Simulation summary

formula & theory & energy difference ΔE with respect to the R$\bar{3}$ phase [meV atom⁻¹] \\
\hline
cubic double perovskite Ba$_2$BiTaO$_6$ & DFT-PBE & 14.19 \\